Computed values

otherwise H-terminated Si(001)-2×1, gain peak (mostly the umbrella of CH3 bonded to Ge) in the infrared difference spectrum (after less before, reacting groups only, field normal to the surface, 20 cm-1 line width) of the step SiH3CH3(g) → SiH3* + CH3* (at the two atoms of one dimer (bare Ge and bare Ge)), supercell cross-section 2.4 nm² by r2SCAN+rVV10 (remark: not checked against measurements; this method's intensities are noisy on Si and Ge, and weak ones by twofold or more; the product may have lower forms) => increase in IIR per cell, reported as one line of the same peak amplitude 1.8 km/mol
α-cristobalite SiO₂(101) surface with 4.9 single silanol groups per nm², gain peak (mostly the umbrella of CH3 bonded to C) in the infrared difference spectrum (after less before, reacting groups only, field normal to the surface, 20 cm-1 line width) of the step O-H* + Mo(NtBu)2(NMe2)2 → O-Mo(NtBu)2(NMe2)* + HNMe2, supercell cross-section 1.6 nm² by r2SCAN+rVV10 (remark: not checked against measurements; the product may have lower forms) => increase in IIR per cell, reported as one line of the same peak amplitude 12 km/mol